Computed values

## θ-Al2O3 [C2/m], interstitial H next to interstitial H, in its lowest form at each charge
r2SCAN meta-GGA results
remark: the pair may not be bound; not checked against measurements
relaxation volume (charge -2, Fermi level at the valence band top): 11.0 Å³
relaxation volume (charge -2, Fermi level at the conduction band bottom): -3.4 Å³
slope of the formation energy with tensile biaxial strain in the (001) plane (charge -2, Fermi level at the valence band top): -109 meV/%
slope of the formation energy with tensile strain under uniaxial stress along [100] (charge -2, Fermi level at the valence band top): -76 meV/%